DFT results

We ran PBEsol on HSE06 geometries on a Ge-on-Al substitution (Ge_{Al}) in sapphire (Al2O3) (charge 0, spin 1/2, about C3 symmetry, nucleus: Al with 6 O at 1.84 to 1.98 Å, 2.85 Å from the atom with the most spin, mean of 3 alike) (remark: this charge is never the stable one) and found that its quadrupole coupling eQVzz/h of ²⁷Al is 1.84 MHz and its net spin on the atom (in its Voronoi cell) is -0.001 electrons.